DFT results

According to r2SCAN+rVV10, La4Pt3Te in P63/mmc has a bulk modulus of 74 GPa. According to DFT-r2SCAN, Hf3Cu4Si4 in Immm has a bulk modulus of 164 GPa. At the DFT-r2SCAN level, Ba2Ca3Al5Si5 in P-6m2 shows a bulk modulus of 56 GPa. According to DFT-r2SCAN, Sr2InOsO6 in P21/c has a bulk modulus of 163 GPa. According to DFT-r2SCAN, HoRh2Ge2 in I4/mmm has a bulk modulus of 149 GPa. According to DFT-PBEsol, pyrite-type ZnSe2 in Pa-3 has a bulk modulus of 69 GPa. According to DFT-r2SCAN, Hf2NiSi2 in C2/m has a bulk modulus of 176 GPa. According to DFT-r2SCAN, Gd3Pd5 in Cmcm has a bulk modulus of 104 GPa. At the DFT-r2SCAN level, Ta4NiGa in P4/mcc shows a bulk modulus of 214 GPa. At the r2SCAN+rVV10 level, In2Ga4O9 in P-1 shows a bulk modulus of 164 GPa. At the DFT-r2SCAN level, CuCdGaS3 in P-4 shows a bulk modulus of 75 GPa. At the DFT-r2SCAN level, ErCu4Au in F-43m shows a bulk modulus of 136 GPa.